Calculated properties

## InGaZnO₄ in a low-density amorphous state at 5.53 g/cm³, O atom (bonded to 2 In and 1 Zn; 3.57 Å from the defect) at interstitial H (charge -1; as a hydroxyl; nearest metals Ga at 2.4 Å, In at 2.6 Å, In at 2.7 Å, Ga at 2.7 Å and Ga at 2.9 Å)
LAK on r2SCAN geometries results
remark: such values missed their lab check; a learned potential made the glass; metals trap two of the electrons, and in HSE06 such forms are almost never as stable as charge +1
quadrupole coupling C_Q of ¹⁷O: 2.67 MHz